Computed values

[r²SCAN] Zr3RhO in Cmcm, orthorhombic: unscreened plasma frequency = 3.63 eV, √⟨v_F²⟩ = 4.28 ×10⁵ m/s, ρ·λ = 16.5 ×10⁻¹⁶ Ω m², ω_p,min = 2.70 eV, maximum Drude plasma frequency = 4.23 eV, ρ_0λ along the best axis = 12.8 ×10⁻¹⁶ Ω m²
[r²SCAN] TiCo3H in Pm-3m, cubic: unscreened plasma frequency = 3.57 eV, √⟨v_F²⟩ = 3.01 ×10⁵ m/s, ρ·λ = 14.0 ×10⁻¹⁶ Ω m², charge-current spin polarization P_j = -30 %
[r²SCAN] Y6Cu5 in Immm, orthorhombic: unscreened plasma frequency = 3.28 eV, √⟨v_F²⟩ = 3.72 ×10⁵ m/s, ρ·λ = 18.1 ×10⁻¹⁶ Ω m², ω_p,min = 2.50 eV, maximum Drude plasma frequency = 3.69 eV, ρ_0λ along the best axis = 14.2 ×10⁻¹⁶ Ω m²
[r²SCAN] SrPb in Cmcm, orthorhombic: unscreened plasma frequency = 2.88 eV, √⟨v_F²⟩ = 5.84 ×10⁵ m/s, ρ·λ = 37.4 ×10⁻¹⁶ Ω m², ω_p,min = 2.02 eV, maximum Drude plasma frequency = 3.51 eV, ρ_0λ along the best axis = 27.4 ×10⁻¹⁶ Ω m²
[r2SCAN+rVV10] KAgPaSe4 in P21/m: unscreened plasma frequency = 2.34 eV, √⟨v_F²⟩ = 6.69 ×10⁵ m/s, ρ·λ = 61.3 ×10⁻¹⁶ Ω m², ω_p,min = 0.04 eV, maximum Drude plasma frequency = 4.04 eV, ρ_0λ along the best axis = 20.4 ×10⁻¹⁶ Ω m²
[r²SCAN] La2HfZrPt2 in Ibam, orthorhombic: unscreened plasma frequency = 4.05 eV, √⟨v_F²⟩ = 4.63 ×10⁵ m/s, ρ·λ = 14.4 ×10⁻¹⁶ Ω m², ω_p,min = 3.85 eV, maximum Drude plasma frequency = 4.40 eV, ρ_0λ along the best axis = 12.5 ×10⁻¹⁶ Ω m²
[r²SCAN] Ac2AuO2 in I4/mmm, tetragonal: unscreened plasma frequency = 3.27 eV, √⟨v_F²⟩ = 5.36 ×10⁵ m/s, ρ·λ = 24.8 ×10⁻¹⁶ Ω m², ω_p,min = 1.29 eV, maximum Drude plasma frequency = 3.90 eV, ρ_0λ along the best axis = 17.3 ×10⁻¹⁶ Ω m²
[r2SCAN+rVV10] ordered AuTe0.5Se0.5 in Cm, monoclinic: unscreened plasma frequency = 2.30 eV, √⟨v_F²⟩ = 5.66 ×10⁵ m/s, ρ·λ = 55.8 ×10⁻¹⁶ Ω m², ω_p,min = 1.29 eV, maximum Drude plasma frequency = 2.72 eV, ρ_0λ along the best axis = 41.7 ×10⁻¹⁶ Ω m²
[r²SCAN] Y2Ta2C3 in C2/m, monoclinic: unscreened plasma frequency = 3.35 eV, √⟨v_F²⟩ = 4.37 ×10⁵ m/s, ρ·λ = 19.9 ×10⁻¹⁶ Ω m², ω_p,min = 2.67 eV, maximum Drude plasma frequency = 4.08 eV, ρ_0λ along the best axis = 13.5 ×10⁻¹⁶ Ω m²
[r²SCAN] Pd2Ga in Pnma, orthorhombic: unscreened plasma frequency = 4.73 eV, √⟨v_F²⟩ = 5.56 ×10⁵ m/s, ρ·λ = 13.3 ×10⁻¹⁶ Ω m², ω_p,min = 3.48 eV, maximum Drude plasma frequency = 5.47 eV, ρ_0λ along the best axis = 11.1 ×10⁻¹⁶ Ω m²
[r²SCAN] Y5Pd2Ga4 in Pbam: unscreened plasma frequency = 2.79 eV, √⟨v_F²⟩ = 3.40 ×10⁵ m/s, ρ·λ = 23.5 ×10⁻¹⁶ Ω m², ω_p,min = 1.69 eV, maximum Drude plasma frequency = 3.84 eV, ρ_0λ along the best axis = 14.2 ×10⁻¹⁶ Ω m²
[r²SCAN] MgRhIn2 in Cmcm, orthorhombic: unscreened plasma frequency = 4.81 eV, √⟨v_F²⟩ = 6.95 ×10⁵ m/s, ρ·λ = 15.6 ×10⁻¹⁶ Ω m², ω_p,min = 3.44 eV, maximum Drude plasma frequency = 5.62 eV, ρ_0λ along the best axis = 11.7 ×10⁻¹⁶ Ω m²
[r²SCAN] Zr3Co8Pt in R3m, rhombohedral: unscreened plasma frequency = 2.25 eV, √⟨v_F²⟩ = 1.95 ×10⁵ m/s, ρ·λ = 23.6 ×10⁻¹⁶ Ω m², ω_p,min = 1.87 eV, maximum Drude plasma frequency = 2.42 eV, ρ_0λ along the best axis = 22.5 ×10⁻¹⁶ Ω m²
[r²SCAN] Mo2Ga2C in P63/mmc, hexagonal: unscreened plasma frequency = 3.57 eV, √⟨v_F²⟩ = 4.50 ×10⁵ m/s, ρ·λ = 18.2 ×10⁻¹⁶ Ω m², ω_p,min = 1.48 eV, maximum Drude plasma frequency = 4.25 eV, ρ_0λ along the best axis = 13.2 ×10⁻¹⁶ Ω m²
[r²SCAN] Rh2Te3 in R-3c, rhombohedral: unscreened plasma frequency = 1.97 eV, √⟨v_F²⟩ = 3.35 ×10⁵ m/s, ρ·λ = 45.0 ×10⁻¹⁶ Ω m², ω_p,min = 1.96 eV, maximum Drude plasma frequency = 1.97 eV, ρ_0λ along the best axis = 44.9 ×10⁻¹⁶ Ω m²
[r2SCAN+rVV10] CsNiS in C2/m, monoclinic: unscreened plasma frequency = 2.43 eV, √⟨v_F²⟩ = 4.53 ×10⁵ m/s, ρ·λ = 37.9 ×10⁻¹⁶ Ω m², ω_p,min = 0.17 eV, maximum Drude plasma frequency = 4.15 eV, ρ_0λ along the best axis = 13.0 ×10⁻¹⁶ Ω m²
[r²SCAN] Ta4NiSi in P4/mcc, tetragonal: unscreened plasma frequency = 2.42 eV, √⟨v_F²⟩ = 2.23 ×10⁵ m/s, ρ·λ = 21.0 ×10⁻¹⁶ Ω m², ω_p,min = 2.02 eV, maximum Drude plasma frequency = 3.07 eV, ρ_0λ along the best axis = 14.4 ×10⁻¹⁶ Ω m²
[r²SCAN] Ti2Be17 in R-3m, rhombohedral: unscreened plasma frequency = 3.88 eV, √⟨v_F²⟩ = 5.16 ×10⁵ m/s, ρ·λ = 17.7 ×10⁻¹⁶ Ω m², ω_p,min = 3.82 eV, maximum Drude plasma frequency = 3.91 eV, ρ_0λ along the best axis = 17.3 ×10⁻¹⁶ Ω m²
[r²SCAN] La4Rh3Ga16 in P4/mmm, tetragonal: unscreened plasma frequency = 2.71 eV, √⟨v_F²⟩ = 5.72 ×10⁵ m/s, ρ·λ = 40.1 ×10⁻¹⁶ Ω m², ω_p,min = 1.86 eV, maximum Drude plasma frequency = 3.04 eV, ρ_0λ along the best axis = 32.4 ×10⁻¹⁶ Ω m²
[r²SCAN] CoPt2 in I4/mmm, tetragonal: unscreened plasma frequency = 6.99 eV, √⟨v_F²⟩ = 6.50 ×10⁵ m/s, ρ·λ = 7.44 ×10⁻¹⁶ Ω m², ω_p,min = 5.42 eV, maximum Drude plasma frequency = 7.66 eV, ρ_0λ along the best axis = 6.03 ×10⁻¹⁶ Ω m²
[r2SCAN+rVV10] KOsP in P4/nmm: unscreened plasma frequency = 2.92 eV, √⟨v_F²⟩ = 4.62 ×10⁵ m/s, ρ·λ = 29.4 ×10⁻¹⁶ Ω m², ω_p,min = 1.04 eV, maximum Drude plasma frequency = 3.50 eV, ρ_0λ along the best axis = 21.2 ×10⁻¹⁶ Ω m²
[r²SCAN] SrPdGe2 in R-3m, rhombohedral: unscreened plasma frequency = 4.47 eV, √⟨v_F²⟩ = 7.94 ×10⁵ m/s, ρ·λ = 20.1 ×10⁻¹⁶ Ω m², ω_p,min = 3.31 eV, maximum Drude plasma frequency = 4.94 eV, ρ_0λ along the best axis = 16.7 ×10⁻¹⁶ Ω m²
[r²SCAN] Co2NiRh in Pmma, orthorhombic: unscreened plasma frequency = 5.83 eV, √⟨v_F²⟩ = 3.99 ×10⁵ m/s, ρ·λ = 7.30 ×10⁻¹⁶ Ω m², ω_p,min = 5.69 eV, maximum Drude plasma frequency = 6.03 eV, ρ_0λ along the best axis = 6.57 ×10⁻¹⁶ Ω m²
[r²SCAN] RuIr6Zn in P4/mmm, tetragonal: unscreened plasma frequency = 5.63 eV, √⟨v_F²⟩ = 4.82 ×10⁵ m/s, ρ·λ = 8.29 ×10⁻¹⁶ Ω m², ω_p,min = 4.35 eV, maximum Drude plasma frequency = 6.16 eV, ρ_0λ along the best axis = 6.88 ×10⁻¹⁶ Ω m²